First-principles data

[r²SCAN] Cu1 H6 Mg1 Na2 (Fm-3m): H s component of N(E_F) = 0.106 per eV per atom of any kind
[r²SCAN] Cd1 H6 Ru1 Y1 (R3m): H s component of N(E_F) = 0.027 per eV per atom of any kind
[r²SCAN] Er1 H6 Mg1 Ru1 (F-43m): H s component of N(E_F) = 0.041 per eV per atom of any kind